{"compound": "Ce3CuGeS7(10-10) surface", "space_group": "#173", "system": "outermost layer S, subsurface S and Ce", "method": "r2SCAN", "highest filled level of the slab below the vacuum [eV]": 4.59, "tensile surface stress averaged over directions [N/m]": 0.8}
{"compound": "CeP2S7Tl2(10-2) surface", "space_group": "#14", "system": "outermost layer Tl, subsurface S", "method": "r2SCAN+rVV10", "highest filled level of the slab below the vacuum [eV]": 4.57, "tensile surface stress averaged over directions [N/m]": 0.2}